First-principles data

We ran HSE06 hybrid DFT on C_Si in β-silicon nitride (charge -1, spin 1/2, about C1 symmetry, nucleus: N with 1 C at 1.44 Å and 2 Si at 1.75 to 1.76 Å, 1.44 Å from the atom with the most spin) (remark: this charge is never the stable one) and found that its a_iso(¹⁴N) is -4.20 MHz, its ¹⁴N dipolar HFCC A_dip (A∥ = A_iso + 2A_dip) is 2.77 MHz, its C_Q(¹⁴N) is -3.49 MHz, its EFG asymmetry parameter η is 0.85, its net unpaired spin inside the atomic Voronoi polyhedron is 0.053 electrons and its site-projected net spin of s character (PAW sphere) is -0.001 electrons.